## ThCr2Si2-type SrPd2Sb2 in I4/mmm, at the r2SCAN equilibrium geometry
r²SCAN + SOC + Boltzmann transport with a constant mean free path results
remark: the same calculation in r2SCAN missed its lab check
ordinary Hall coefficient for B ∥ a and ωcτ ≪ 1 at 295 K (RH < 0 for electrons): 1.22 ×10⁻¹⁰ m³/C
low-field ordinary RH (295 K, H ∥ c): -0.986 ×10⁻¹⁰ m³/C
orientationally averaged weak-field ordinary Hall coefficient at 295 K: 0.487 ×10⁻¹⁰ m³/C

## dissociation of SiICH3* into SiCH3* and I* on the Si-terminated TiSi(210) surface (lattice parameters b < c < a)
optB88-vdW//rev-vdW-DF2 results
remark: the same calculation in rev-vdW-DF2 missed its lab check; the top lies below the separated reactants or products
transition-state energy relative to the adsorbed reactant: 0.15 eV

## B3 aluminum phosphide, point defect Ti(Al), net charge +1 e
HSE06 results
direction-independent on-site spring constant k of titanium: 13.8 eV/Å²

## the reaction CuI* + H* → Cu* + HI* on Cu(111)
harmonic transition-state theory on rev-vdW-DF2 results
remark: this method missed its lab check on barriers; probably too high; no saddle, and the path may rise further
log10 of the forward rate constant in s⁻¹ at 200 °C, per site at unit coverages: -2.9
log10 of the forward rate constant in s⁻¹ at 300 °C, per site at unit coverages: 0.3
log10 of the forward rate constant in s⁻¹ at 400 °C, per site at unit coverages: 2.5

## titanium nitride (TiN) in Fm-3m, ledge along [010] on the (100)-oriented surface, one atomic layer in height, derived from (501) without reconstruction, steps separated by terraces of width 10.5 Å
LDA on rescaled PBEsol geometries results
remark: rough, as it depends on the slab's thickness; such dipoles came out smaller than the few measured ones
step dipole per period along the edge (positive values lower the work function): 0.002 D

## amorphous In-Ga-Zn oxide (In:Ga:Zn = 10:1:1), O atom (bonded to 3 In and 1 Zn at 2.11 to 2.16 Å), defect-free, quenched sample 1
r²SCAN with semicore states results
remark: such values missed their lab check; a learned potential made the glass
¹⁷O QCC (C_Q): 1.76 MHz

## HfO2:Be (Pca2₁, 6.25% cation-site substitution, 3.12% of O sites vacant for charge balance), σ = 0, Hf30Be2O62 SQS (one configuration), homogeneous P reversal through P4_2/nmc
r2SCAN results
remark: not checked against measurements; the tetragonal structure is distorted
polarization switching barrier: 54.3 meV per formula unit
energy of the switched state relative to the initial state, with the dopant sites unchanged: 30.3 meV per formula unit
½ΔP on switching, c-axis component: 42.7 μC/cm2

## aqueous cleavage of the Ge-Ge bond of GeH2(GeH3)-GeH3 (a cluster model of germanium) by HF with H3O⁺, 3 further explicit waters, etchant at 1 mol/L, its parts already together, an alternative to the lowest path found, dissociative path
ωB97M-V/C-PCM//B3LYP-D4 results
remark: this method missed its lab check; rough, as a constrained structure stands in for a saddle; ωB97M-V's barriers for Ge and SiGe are far above those from measured etch rates
Gibbs free energy barrier at 25 °C (largest rise from the reactants or any preceding minimum): 201.4 kJ mol⁻¹

## loss of one H from AlH2(N(CH3)3)* to form AlH(N(CH3)3)* and H* on Al-terminated RuAl(100)
harmonic transition-state theory on optB88-vdW//rev-vdW-DF2 results
remark: the same calculation in rev-vdW-DF2 missed its lab check on barriers
200 °C forward rate constant, log10(k/s⁻¹): 4.3
300 °C forward rate constant, log10(k/s⁻¹): 5.9
400 °C forward rate constant, log10(k/s⁻¹): 7.1
log10 of the backward rate constant in site⁻¹ s⁻¹ at 300 °C and unit coverages: 10.4

## P42/nmc tetragonal HfO2 containing 3.12% indium and 3.12% niobium on the metal sites, unstressed, disorder represented by a single Hf30InNbO64 quasirandom cell
HSE06 on r²SCAN+rVV10 geometries results
remark: not checked against measurements
calculated E_gap (counting any defect levels): 4.95 eV

## reaction HF + Si(OH)(OSiH3)3 → SiF(OSiH3)3 + H2O in aqueous solution, purely implicit solvation in pure water, undissociated molecules at 1 M
r²SCAN-D4/SMD//B3LYP-D4 results
remark: checked against only a few measurements; the continuum hydrates HF too weakly
ΔG of reaction (25 °C): -34.5 kJ mol⁻¹

## elementary step CH2N* + * → HCN* + H* on TaSi2(10-12) with Si termination
rev-vdW-DF2 results
remark: the surface itself rearranges
length of the breaking C-H bond in the transition state: 1.66 Å
magnitude of the TS imaginary frequency with the slab atoms held fixed: 984 cm⁻¹
Bader charge on the adsorbate in the transition state (net): -1.69 e
ZPE correction to the forward barrier: -0.19 eV

## vapor-phase ligand metathesis of RhCl3 with AlH(CH3)2 giving RhHCl2 and Al(CH3)2Cl
collision theory for hard spheres 5 Å across results
remark: not checked against measurements; no saddle was found, and the real rate may be far lower; needs a change of spin, so may be far slower; the pair may be trapped as a complex
log10 of the upper limit to the high-pressure rate constant (cm³ molecule⁻¹ s⁻¹) for the singlet pathway at 100 °C: -9.5
log10 of the upper limit to the high-pressure rate constant (cm³ molecule⁻¹ s⁻¹) for the singlet pathway at 200 °C: -9.4
log10 of the upper limit to the high-pressure rate constant (cm³ molecule⁻¹ s⁻¹) for the singlet pathway at 300 °C: -9.4
log10 of the upper limit to the high-pressure rate constant (cm³ molecule⁻¹ s⁻¹) for the singlet pathway at 400 °C: -9.4

## a free-standing (110) film of 4 cation layers cut from monoclinic (P21/c) HfO2, bare
r²SCAN+rVV10 results
remark: not checked against measurements; the k-mesh can miss a band edge
Eea relative to the bulk conduction-band edge (mean of both sides): 1.69 eV

## gas-phase dissociative ionization e⁻ + SiF(NMe2)2 → SiF(NMe2)⁺ + NMe2 + 2 e⁻
PBE0-D3(BJ)//ωB97X-D3(BJ) results
remark: not checked against measurements
0 K thermochemical limit for the reaction: 10.68 eV

## gas-phase ion-pair formation e⁻ + TeCl(NMe2) → Te(NMe2)⁺ + Cl⁻ + e⁻
PBE0-D3(BJ)//ωB97X-D3(BJ) results
remark: not checked against measurements
0 K thermochemical limit for the reaction: 6.72 eV